First-principles data

delafossite CuInO₂ [R3̄m], iridium atom occupying a copper lattice site, 1 of 13 replaced by DFT-PBEsol → ΔE_sub 2.93 eV
C2 Ge2 Si3 [R3m], arsenic atom occupying a germanium lattice site (site 1 of 4), 1 of 12 replaced by DFT-r2SCAN → ΔE_sub -0.17 eV
Cu4 Zn3 [I4/mmm], gallium atom occupying a zinc lattice site (next to 6 Cu and 8 Zn), 1 of 15 replaced by PET-OMAD-S (machine-learned potential) → ΔE_sub -0.01 eV
O4 W1 Zn2 [C2/c], phosphorus atom occupying an oxygen lattice site (3-fold site), 1 of 16 replaced by r2SCAN+D3(BJ) → ΔE_sub 5.41 eV
ZrNb2MoS8 [P3m1], Ta substituting for Nb (site 1 of 2), 1 in 6 by r2SCAN+rVV10 (remark: doubtful: it includes the strain energy of another functional's geometry) → ΔE_sub -0.27 eV
Ga2 Ir1 La1 Pt1 [Cmme], zinc atom occupying a gallium lattice site (5-fold site), 1 of 12 replaced by DFT-PBEsol → ΔE_sub 0.93 eV
Al5 In1 P3 Sb3 [P3m1], zinc atom occupying an indium lattice site, 1 of 4 replaced by DFT-r2SCAN → ΔE_sub -0.46 eV
thortveitite-type In₂Ge₂O₇ [C2/m], tantalum atom occupying a germanium lattice site, 1 of 8 replaced by vdW-DF-cx (remark: doubtful: it includes the strain energy of another functional's geometry) → ΔE_sub -3.94 eV
Hf5 Ir6 Mg1 [C2/m], iron atom occupying an iridium lattice site (next to 6 Hf, 4 Ir and 2 Mg), 1 of 12 replaced by SCAN+rVV10 → ΔE_sub 1.65 eV
zircon-type ScVO₄ [I4₁/amd], sulfur atom occupying an oxygen lattice site, 1 of 24 replaced by r2SCAN+rVV10 → ΔE_sub 4.09 eV
zircon GdVO₄, lutetium atom occupying a gadolinium lattice site, 1 of 6 replaced by N12 (remark: doubtful: it includes the strain energy of another functional's geometry) → ΔE_sub 0.13 eV
In3 La3 Pt2 Rh1 [P31m], lead atom occupying an indium lattice site, 1 of 9 replaced by r2SCAN+SOC (remark: doubtful: it includes the strain energy of another functional's geometry) → ΔE_sub 0.11 eV